Simulation summary

* InP-on-Ga3InAs4 stack (Ga3InAs4 strain +0.25%, cation-first sequence): our DFT code (PBE) (remark: positive if it keeps its carrier in the second material) valence band offset 0.305 eV, conduction-band discontinuity ΔEC 0.339 eV
* Al3GaP2As2 on Ga4PAs3 at +0% strain, cation first: our DFT code (PBE) (remark: positive if it keeps its carrier in the second material) valence band offset 0.450 eV, conduction-band discontinuity ΔEC 0.0260 eV
* InP-on-SiGe6Sn stack (SiGe6Sn strain +1%, cation-first sequence): VASP (LAK) (remark: positive if it keeps its carrier in the second material) valence band offset 1.12 eV, conduction-band discontinuity ΔEC 0.286 eV
* AlP-on-SiGe stack (SiGe strain −2%, cation-first sequence): our DFT code (PBE) (remark: positive if it keeps its carrier in the second material) valence band offset 1.56 eV, conduction-band discontinuity ΔEC -0.249 eV